Simulation summary

compound & space group & system & theory & density of electronic states g(E) within roughly 0.2 eV on either side of the Fermi level [states/eV per atom] & mean carrier speed at the Fermi energy [10⁵ m/s] & E(ε) − E(0) [meV per atom] & average of the two in-plane principal stresses (tension taken as positive) [GPa] \\
\hline
1T-titanium diselenide & P$\bar{3}$m1, trigonal & (0001) biaxial strain, ε = -2.4% & PBE+D3(BJ) & 0.334 & 4.626 & 10.63 & -3.399 \\